Formula & Symmetry & Theory & Remark & Theoretical E_gap [eV] & measured \\
\hline
LiSm3SiS7 & P63 & HSE06 & 4f levels left out & 2.8 & - \\
monoclinic KVWO6 & Cm, no. 8 & r2SCAN+rVV10 & - & 3.2 & - \\
CsPbClF2 & I4mm & r2SCAN+rVV10 & - & 4.1 & - \\
ZnZrNb2O8 & P2 & HSE06 & - & 4.8 & - \\
orthorhombic Fr2PoO3 & Pnma, no. 62 & r²SCAN & - & 3.7 & - \\
cubic AcPd3H & Pm-3m, no. 221 & r²SCAN & - & 0.0 & - \\
rhombohedral Li5Nb5W3O24 & R3, no. 146 & HSE06 & - & 4.5 & - \\
pyrite-type germanium oxide & - & HSE06 & - & 3.1 & GeO2 (rutile, P42/mnm): band gap = 4.6 eV \\